Calculated properties

We ran DFT-HSE06 on Cs3SO4H (space group P-43m) and found that its mass per unit volume is 3.793 g/cm^3, its avg. NN distance r_NN is 2.155 Å, its lattice constant a is 6.010 Å and its mean H-site bond distance (CN = 6) is 3.005 Å.

When Ba2PbUO6 (space group Fm-3m) is calculated with DFT-PBEsol, the mass per unit volume is 7.665 g/cm^3, the avg. NN distance r_NN is 2.316 Å, the lattice constant a is 8.909 Å and the mean Pb-site bond distance (CN = 6) is 2.388 Å.

When SbAl4N2As3 (space group I-4m2) is calculated with DFT-r2SCAN, the mass per unit volume is 4.487 g/cm^3, the avg. NN distance r_NN is 2.192 Å, the lattice constant a is 3.330 Å, the cell parameter along the c axis is 32.20 Å and the mean Sb-site bond distance (CN = 4) is 3.066 Å.

We ran DFT-PBEsol on InS2 (space group P-3m1) and found that its mass per unit volume is 4.912 g/cm^3, its avg. NN distance r_NN is 2.615 Å, its lattice constant a is 3.813 Å, its cell parameter along the c axis is 4.805 Å and its mean S-site bond distance (CN = 6) is 2.788 Å.

When tin(IV) sulfide (SnS2) (space group P21/c) is calculated with DFT-r2SCAN, the mass per unit volume is 3.467 g/cm^3, the avg. NN distance r_NN is 2.415 Å, the lattice constant a is 8.235 Å, the length of lattice vector b is 8.954 Å, the cell parameter along the c axis is 14.78 Å and the interaxial angle β in the conventional cell is 105.4 deg. When SnS2 (hexagonal, P-3m1) is measured, the density is 4.5 g/cm³.

When W2PdPtNi2 (space group P4mm) is calculated with DFT-r2SCAN, the mass per unit volume is 15.87 g/cm^3, the avg. NN distance r_NN is 2.627 Å, the lattice constant a is 2.692 Å, the cell parameter along the c axis is 11.36 Å and the mean Pd-site bond distance (CN = 12) is 2.768 Å.

When TiZn7 (space group Fm-3m) is calculated with DFT-PBEsol, the mass per unit volume is 7.252 g/cm^3, the avg. NN distance r_NN is 2.735 Å, the lattice constant a is 7.736 Å and the mean Ti-site bond distance (CN = 12) is 2.735 Å.

When SnW3Se5Te3 (space group P3m1) is calculated with rVV10, the mass per unit volume is 7.969 g/cm^3, the avg. NN distance r_NN is 2.723 Å, the lattice constant a is 3.501 Å, the cell parameter along the c axis is 28.42 Å and the mean Sn-site bond distance (CN = 6) is 3.107 Å.

When scandium tantalate (ScTaO4) (space group P1) is calculated with DFT-HSE06, the mass per unit volume is 6.840 g/cm^3, the avg. NN distance r_NN is 1.946 Å, the lattice constant a is 7.025 Å, the length of lattice vector b is 7.031 Å and the cell parameter along the c axis is 7.438 Å.

We ran DFT-r2SCAN on Ba2CaO3 (space group P-3m1) and found that its mass per unit volume is 5.386 g/cm^3, its avg. NN distance r_NN is 2.622 Å, its lattice constant a is 3.730 Å, its cell parameter along the c axis is 9.284 Å and its mean O-site bond distance (CN = 6) is 2.655 Å.

We ran DFT-PBEsol on W6CoPtNi4 (space group Amm2) and found that its mass per unit volume is 16.57 g/cm^3, its avg. NN distance r_NN is 2.614 Å, its lattice constant a is 2.651 Å, its length of lattice vector b is 5.291 Å, its cell parameter along the c axis is 22.75 Å and its mean W-site bond distance (CN = 12) is 2.660 Å.

When Sc4WMn5 (space group P4/mmm) (spins alternating (110) planes) is calculated with DFT-PBEsol, the mass per unit volume is 7.067 g/cm^3 and the avg. NN distance r_NN is 2.665 Å.

We ran r²SCAN+rVV10 on BF2 (space group P21/c) and found that its mass per unit volume is 2.251 g/cm^3, its avg. NN distance r_NN is 1.329 Å, its interaxial angle β in the conventional cell is 125.5 deg and its smallest separation between any boron atom and another atom is 1.326 Å. Experimentally, BF2 (P21/c) has a density of 1.92 g/cm³ (monoclinic, calculated from crystal structure).

We ran DFT-r2SCAN on BaFeCoP2O8 (space group R3) and found that its mass per unit volume is 4.665 g/cm^3, its avg. NN distance r_NN is 1.722 Å, its lattice constant a is 4.796 Å, its cell parameter along the c axis is 23.69 Å and its mean Co-site bond distance (CN = 6) is 2.105 Å.

When ordered P4Se0.5S2.5 (space group C2/m) is calculated with r²SCAN+D3(BJ), the mass per unit volume is 3.044 g/cm^3, the avg. NN distance r_NN is 2.299 Å, the lattice constant a is 26.52 Å, the length of lattice vector b is 3.374 Å, the cell parameter along the c axis is 5.949 Å and the interaxial angle β in the conventional cell is 93.08 deg.

When Pb2LaTaO6 (space group R-3) is calculated with DFT-HSE06, the mass per unit volume is 8.863 g/cm^3, the avg. NN distance r_NN is 2.144 Å, the lattice constant a is 6.200 Å, the cell parameter along the c axis is 14.02 Å and the mean Pb-site bond distance (CN = 6) is 2.571 Å.